Simulation summary

amorphous Si91Sr9 oxynitride with 67% N
functional: DFT (r2SCAN)
remark: a learned potential made the glass
total dielectric constant (electronic + ionic): 8.47

amorphous B0.6Mg0.22Si0.18O1.076N0.269
functional: DFT (r2SCAN)
remark: a learned potential made the glass
total dielectric constant (electronic + ionic): 5.73

amorphous As35Ge9Se56
functional: DFT (r2SCAN)
remark: a learned potential made the glass
total dielectric constant (electronic + ionic): 10.1

amorphous Si52P26Mg22 oxide
functional: DFT (r2SCAN)
remark: a learned potential made the glass
total dielectric constant (electronic + ionic): 4.79

amorphous 50.4Ga2O3-28.6ZnO-21.1ZrO2 (mol%)
functional: DFT (r2SCAN)
remark: a learned potential made the glass
total dielectric constant (electronic + ionic): 12.8

amorphous Sb39Si21Te40
functional: DFT (r2SCAN)
remark: a learned potential made the glass
total dielectric constant (electronic + ionic): 28.9

amorphous 34.2Ta2O5-25.5HfO2-21.5SiO2-18.8SrO (mol%)
functional: DFT (r2SCAN)
remark: a learned potential made the glass
total dielectric constant (electronic + ionic): 13.9

amorphous 70HfO2-30TeO2 (mol%)
functional: DFT (r2SCAN)
remark: a learned potential made the glass
total dielectric constant (electronic + ionic): 18.4